Crystal; Symmetry; System; Theory; Average nearest-neighbor distance [angstrom]; Average distance from the P site to its 6 nearest neighbors [angstrom]
Sc₂PSe; P4/mmm; in the unit cell of Sc₂AsSe; r2SCAN meta-GGA; 2.729; 2.732